First-principles data

GdAg3Cl6 (space group C2); r2SCAN+rVV10 shifted to the HSE06 gap; refractive index in the long-wavelength limit 1.89; electronic part of the relative permittivity (ε$_{el}$) 3.59; refractive index n (λ = 589 nm) 1.93; zero-frequency electronic birefringence Δn(0) 0.023; Δn(589 nm) 0.026; Abbe number (ν$_d$) 33
BaKOF (space group R3m); r2SCAN shifted to the HSE06 gap; refractive index in the long-wavelength limit 1.67; electronic part of the relative permittivity (ε$_{el}$) 2.78; refractive index n (λ = 589 nm) 1.69; zero-frequency electronic birefringence Δn(0) 0.056; Δn(589 nm) 0.062; Abbe number (ν$_d$) 39
WRb$_3$F$_7$ (space group P4/mbm); r2SCAN+U shifted to the HSE06 gap; refractive index in the long-wavelength limit 1.52; electronic part of the relative permittivity (ε$_{el}$) 2.31; refractive index n (λ = 589 nm) 1.53; zero-frequency electronic birefringence Δn(0) 0.004; Δn(589 nm) 0.004; direct absorption edge (α = 1 μm⁻¹) 5.87 eV
C$_2$H$_6$N$_8$O$_5$ (space group P$\bar{1}$); r2SCAN+rVV10 shifted to the HSE06 gap; refractive index in the long-wavelength limit 1.74; electronic part of the relative permittivity (ε$_{el}$) 3.04; refractive index n (λ = 589 nm) 1.78; zero-frequency electronic birefringence Δn(0) 0.218; Δn(589 nm) 0.237; Abbe number (ν$_d$) 28
CdCaLi$_2$Sb$_2$ (space group Pmc2$_1$); r2SCAN shifted to the HSE06 gap; refractive index in the long-wavelength limit 3.30; electronic part of the relative permittivity (ε$_{el}$) 10.9; refractive index n (λ = 589 nm) 4.14; zero-frequency electronic birefringence Δn(0) 0.021; Δn(589 nm) 0.301; direct absorption edge (α = 1 μm⁻¹) 1.35 eV
GeSb2Te4 (space group Pbam); r2SCAN+rVV10 shifted to the HSE06 gap; refractive index in the long-wavelength limit 4.27; electronic part of the relative permittivity (ε$_{el}$) 18.3; refractive index n (λ = 589 nm) 4.52; zero-frequency electronic birefringence Δn(0) 0.463; Δn(589 nm) 0.189; direct absorption edge (α = 1 μm⁻¹) 1.04 eV; vs measured: GeSb2Te4 (amorphous): refractive index 4.1 (film, at 650 nm)
CHO (space group P$\bar{1}$); r2SCAN+rVV10 shifted to the HSE06 gap; refractive index in the long-wavelength limit 1.72; electronic part of the relative permittivity (ε$_{el}$) 2.96; refractive index n (λ = 589 nm) 1.76; zero-frequency electronic birefringence Δn(0) 0.310; Δn(589 nm) 0.354; Abbe number (ν$_d$) 23
SnCu$_3$Cs$_2$F$_{12}$ (space group R$\bar{3}$m); r2SCAN shifted to the HSE06 gap; refractive index in the long-wavelength limit 1.47; electronic part of the relative permittivity (ε$_{el}$) 2.16; refractive index n (λ = 589 nm) 1.48; zero-frequency electronic birefringence Δn(0) 0.066; Δn(589 nm) 0.073; Abbe number (ν$_d$) 62
Pr2Fe2O3S2 (space group I4/mmm); r2SCAN shifted to the HSE06 gap; refractive index in the long-wavelength limit 2.29; electronic part of the relative permittivity (ε$_{el}$) 5.23; refractive index n (λ = 589 nm) 2.37; zero-frequency electronic birefringence Δn(0) 0.182; Δn(589 nm) 0.230; Abbe number (ν$_d$) 19
Cs2TiI5Br (space group I4mm); r2SCAN+rVV10 shifted to the HSE06 gap; refractive index in the long-wavelength limit 2.25; electronic part of the relative permittivity (ε$_{el}$) 5.08; refractive index n (λ = 589 nm) 2.96; zero-frequency electronic birefringence Δn(0) 0.061; Δn(589 nm) 0.516; direct absorption edge (α = 1 μm⁻¹) 1.88 eV
Mo$_4$AlSe$_8$ (space group F$\bar{4}$3m); r2SCAN shifted to the HSE06 gap; refractive index in the long-wavelength limit 3.44; electronic part of the relative permittivity (ε$_{el}$) 11.9; refractive index n (λ = 589 nm) 3.87; direct absorption edge (α = 1 μm⁻¹) 0.91 eV; computed absorption onset energy minus bandgap 0.01 eV; direct absorption edge (α = 10 μm⁻¹) 1.19 eV
Cs3RbF4 (space group I4/mmm); r2SCAN shifted to the HSE06 gap; refractive index in the long-wavelength limit 1.50; electronic part of the relative permittivity (ε$_{el}$) 2.25; refractive index n (λ = 589 nm) 1.51; zero-frequency electronic birefringence Δn(0) 0.000; Δn(589 nm) 0.001; Abbe number (ν$_d$) 78
MgV4O10 (space group P-1); r2SCAN+U shifted to the HSE06 gap; refractive index in the long-wavelength limit 2.00; electronic part of the relative permittivity (ε$_{el}$) 4.01; refractive index n (λ = 589 nm) 2.08; zero-frequency electronic birefringence Δn(0) 0.245; Δn(589 nm) 0.279; Abbe number (ν$_d$) 16
K2TiHF7 (space group P21/m); r2SCAN shifted to the HSE06 gap; refractive index in the long-wavelength limit 1.46; electronic part of the relative permittivity (ε$_{el}$) 2.14; refractive index n (λ = 589 nm) 1.47; zero-frequency electronic birefringence Δn(0) 0.030; Δn(589 nm) 0.032; Abbe number (ν$_d$) 60
GaYK$_2$Cl$_6$ (space group R3); r2SCAN+rVV10 shifted to the HSE06 gap; refractive index in the long-wavelength limit 1.74; electronic part of the relative permittivity (ε$_{el}$) 3.01; refractive index n (λ = 589 nm) 1.78; zero-frequency electronic birefringence Δn(0) 0.017; Δn(589 nm) 0.018; Abbe number (ν$_d$) 26
UGaF$_6$ (space group Fm$\bar{3}$m); r2SCAN+U shifted to the HSE06 gap; refractive index in the long-wavelength limit 1.55; electronic part of the relative permittivity (ε$_{el}$) 2.41; refractive index n (λ = 589 nm) 1.61; Abbe number (ν$_d$) 12; direct absorption edge (α = 1 μm⁻¹) 3.61 eV; computed absorption onset energy minus bandgap 0.09 eV
Tl2MnZr2S6 (space group C2/m); r2SCAN+rVV10 shifted to the HSE06 gap; refractive index in the long-wavelength limit 2.82; electronic part of the relative permittivity (ε$_{el}$) 7.95; refractive index n (λ = 589 nm) 3.44; zero-frequency electronic birefringence Δn(0) 0.046; Δn(589 nm) 0.240; direct absorption edge (α = 1 μm⁻¹) 1.98 eV
CmSeBr (space group P2$_1$/c); r2SCAN+rVV10 shifted to the HSE06 gap; refractive index in the long-wavelength limit 2.36; electronic part of the relative permittivity (ε$_{el}$) 5.58; refractive index n (λ = 589 nm) 2.50; zero-frequency electronic birefringence Δn(0) 0.157; Δn(589 nm) 0.205; Abbe number (ν$_d$) 12
SnYCsBr$_6$ (space group P312); r2SCAN+rVV10 shifted to the HSE06 gap; refractive index in the long-wavelength limit 1.87; electronic part of the relative permittivity (ε$_{el}$) 3.49; refractive index n (λ = 589 nm) 1.94; zero-frequency electronic birefringence Δn(0) 0.048; Δn(589 nm) 0.065; Abbe number (ν$_d$) 17
In$_5$La$_3$O$_{12}$ (space group Ia$\bar{3}$d); r2SCAN shifted to the HSE06 gap; refractive index in the long-wavelength limit 1.98; electronic part of the relative permittivity (ε$_{el}$) 3.92; refractive index n (λ = 589 nm) 2.03; Abbe number (ν$_d$) 27; direct absorption edge (α = 1 μm⁻¹) 3.82 eV; computed absorption onset energy minus bandgap 0.15 eV
In$_2$Ba$_5$P$_6$ (space group Pbam); r2SCAN+rVV10 shifted to the HSE06 gap; refractive index in the long-wavelength limit 3.06; electronic part of the relative permittivity (ε$_{el}$) 9.33; refractive index n (λ = 589 nm) 3.52; zero-frequency electronic birefringence Δn(0) 0.128; Δn(589 nm) 0.756; direct absorption edge (α = 1 μm⁻¹) 1.40 eV
SnZn$_3$S$_2$F$_6$ (space group P$\bar{3}$m1); r2SCAN shifted to the HSE06 gap; refractive index in the long-wavelength limit 1.82; electronic part of the relative permittivity (ε$_{el}$) 3.32; refractive index n (λ = 589 nm) 1.86; zero-frequency electronic birefringence Δn(0) 0.050; Δn(589 nm) 0.053; Abbe number (ν$_d$) 31
CeLi$_3$S$_3$ (space group R$\bar{3}$); r2SCAN shifted to the HSE06 gap; refractive index in the long-wavelength limit 1.95; electronic part of the relative permittivity (ε$_{el}$) 3.80; refractive index n (λ = 589 nm) 1.99; zero-frequency electronic birefringence Δn(0) 0.015; Δn(589 nm) 0.014; Abbe number (ν$_d$) 31
Ru$_3$Ba$_4$PoO$_{12}$ (space group C2/m); r2SCAN shifted to the HSE06 gap; refractive index in the long-wavelength limit 2.80; electronic part of the relative permittivity (ε$_{el}$) 7.82; refractive index n (λ = 589 nm) 2.23; zero-frequency electronic birefringence Δn(0) 0.955; Δn(589 nm) 0.173; direct absorption edge (α = 1 μm⁻¹) 1.56 eV
Bi$_5$O$_7$(NO$_3$) (pentabismuth heptaoxide nitrate) (space group P2$_1$/c); r2SCAN shifted to the HSE06 gap; refractive index in the long-wavelength limit 2.11; electronic part of the relative permittivity (ε$_{el}$) 4.43; refractive index n (λ = 589 nm) 2.17; zero-frequency electronic birefringence Δn(0) 0.054; Δn(589 nm) 0.062; Abbe number (ν$_d$) 22
Rb2AmBr6 (space group C2/m); r2SCAN+rVV10 shifted to the HSE06 gap; refractive index in the long-wavelength limit 2.26; electronic part of the relative permittivity (ε$_{el}$) 5.09; refractive index n (λ = 589 nm) 1.62; zero-frequency electronic birefringence Δn(0) 0.457; Δn(589 nm) 0.234; direct absorption edge (α = 1 μm⁻¹) 1.16 eV
Ca$_2$K$_2$Ge$_2$O$_7$ (space group P$\bar{3}$1m); r2SCAN shifted to the HSE06 gap; refractive index in the long-wavelength limit 1.70; electronic part of the relative permittivity (ε$_{el}$) 2.91; refractive index n (λ = 589 nm) 1.72; zero-frequency electronic birefringence Δn(0) 0.035; Δn(589 nm) 0.037; Abbe number (ν$_d$) 50
CuNi$_2$P$_2$O$_8$ (space group P$\bar{1}$); r2SCAN+U shifted to the HSE06 gap; refractive index in the long-wavelength limit 1.77; electronic part of the relative permittivity (ε$_{el}$) 3.12; refractive index n (λ = 589 nm) 1.80; zero-frequency electronic birefringence Δn(0) 0.119; Δn(589 nm) 0.142; Abbe number (ν$_d$) 35
MnGeS$_3$O$_{12}$ (space group R3c); r2SCAN+U shifted to the HSE06 gap; refractive index in the long-wavelength limit 1.63; electronic part of the relative permittivity (ε$_{el}$) 2.67; refractive index n (λ = 589 nm) 1.65; zero-frequency electronic birefringence Δn(0) 0.002; Δn(589 nm) 0.002; Abbe number (ν$_d$) 60
OsNaKO$_4$ (space group I$\bar{4}$); r2SCAN shifted to the HSE06 gap; refractive index in the long-wavelength limit 1.80; electronic part of the relative permittivity (ε$_{el}$) 3.25; refractive index n (λ = 589 nm) 1.88; zero-frequency electronic birefringence Δn(0) 0.270; Δn(589 nm) 0.315; Abbe number (ν$_d$) 9.2
PuBi$_2$Ba$_3$O$_9$ (space group P$\bar{3}$m1); r2SCAN shifted to the HSE06 gap; refractive index in the long-wavelength limit 2.83; electronic part of the relative permittivity (ε$_{el}$) 7.99; refractive index n (λ = 589 nm) 2.68; zero-frequency electronic birefringence Δn(0) 0.129; Δn(589 nm) 0.300; direct absorption edge (α = 1 μm⁻¹) 1.03 eV
Cs2CoU3O12 (space group R-3m); r2SCAN+U shifted to the HSE06 gap; refractive index in the long-wavelength limit 2.25; electronic part of the relative permittivity (ε$_{el}$) 5.06; refractive index n (λ = 589 nm) 2.48; zero-frequency electronic birefringence Δn(0) 0.128; Δn(589 nm) 0.233; direct absorption edge (α = 1 μm⁻¹) 2.34 eV